First-principles data

aqueous oxidation of the Si-Si bond of Si(OSiH3)(SiH3)(OH)-SiH3 (a cluster model of silicon with oxygen) by H2O2, 3 further explicit waters, etchant at 1 mol/L, multistep oxidation; r²SCAN-D4/SMD//B3LYP-D4 (remark: this method missed its lab check; the change with temperature is unreliable); log10 of the Eyring rate constant per bond (s⁻¹) at 80 °C and 1 M etchant 2.2
AlN, nitrogen-on-aluminum antisite (N_Al), charge +3, spin 1/2, about Cs symmetry, nucleus: Al with 4 N at 1.88 to 1.91 Å, 4.77 Å from the atom with the most spin, mean of 2 alike; DD-PBE0 on HSE06 geometries (remark: the sign means little, as η is near 1); ²⁷Al nuclear quadrupole coupling constant (NQCC) 2.62 MHz
monoclinic HfO2 [P21/c], C on O's site next to C on O's site, charge -1, spin 1/2, on the O site with 4 Hf at a mean 2.20 Å and the O site with 3 Hf at a mean 2.08 Å, about C1 symmetry, nucleus: Hf with 5 O at 2.03 to 2.46 Å and 2 C at 2.12 to 2.17 Å, 2.17 Å from the atom with the most spin; PBEsol on HSE06 geometries (remark: hardly checked against measurements for such a metal; the orbital term is left out, and may be large; the isotropic part lacks core polarization); ¹⁷⁷Hf isotropic hyperfine parameter a_iso -11.0 MHz; ¹⁷⁷Hf anisotropic hyperfine parameter b (A∥ = a + 2b) -0.59 MHz
HBr on GaN(0001) where each top Ga atom carries either NH2 (three in four) or NH3 (one in four), coverage 0.95 per nm², reacted: split into Br (unbound) and H (on N), 1 Br-H bond opened; HSE06-D3//r²SCAN+rVV10 (remark: not checked against measurements; the slab has an unscreened polarization field); reactive adsorption energy relative to the gas-phase molecule (negative = exothermic) -1.44 eV